Simulation summary

Formula & Space group & Method & Computed smallest direct gap [eV] \\
\hline
Rb2PdCl4 & P4/mmm & LAK & 1.853 \\
In₃Ga₂Al₂P₇ & R3m & MS2 & 1.508 \\
Ba₂MgSe₂Cl₂ & I4/mmm & GW (G0W0@HSE06) & 4.179 \\
InAl₃P₂As₂ & R3m & r²SCAN0 & 3.537 \\
Ge3Se2Te & P21/m & HSE12s & 0.714 \\
Rb₂PdH₆ & Fm3̄m & M05-2X & 6.702 \\
MgCdTe2 & P-4m2 & AM05 & 1.466 \\
BaMg₂P₂O₈ & R3̄ & WC & 5.570 \\